First-principles data

| compound | symmetry | case | theory | remark | result |
|---|---|---|---|---|---|
| Sn8InCuAu6 | P-3m1 | - | r2SCAN | - | a-axis lattice constant 4.273 Å; unit-cell parameter c 23.83 Å |
| Ir4FeY2P3 | P-4m2 | Cr_Fe, site fraction 1/4 | r2SCAN | - | near-Fermi-level density of states (DOS, window half-width ≈ 0.4 eV) 0.320 states/eV per atom; spin polarization around the Fermi energy 12.70 %; net spin magnetisation per cell 7.971 μB; maximum atom-resolved spin moment 2.752 μB |
| PtCaP | Pmc21 | (110) facet, 7.7 Å slab | HISS | doubtful: it includes the strain energy of another functional's geometry | surface energy per unit area 1.42 J m⁻² |
| IrFe3 | Pmmn | (100) facet, 8.0 Å slab | HSE06 | doubtful: it includes the strain energy of another functional's geometry | surface energy per unit area 1.15 J m⁻² |